First-principles data

formula & theory & remark & thermochemical threshold energy at 0 K [eV] \\
\hline
gas-phase dissociative ionization e⁻ + MoCl(PMe3) → Mo(PMe3) + Cl⁺ + 2 e⁻ & PBE0-D3(BJ)//ωB97X-D3(BJ) & not checked against measurements; a ground state's spin is unsure & 17.97 \\